First-principles data

Within r2SCAN, interstitial N at the (111) twin boundary in MnP-type NiSi (0.88 solute atoms per nm²) (remark: not checked against measurements) is found to have a segregation energy from the same sort of site in bulk NiSi (negative if bound) (most stable site) of -1.10 eV.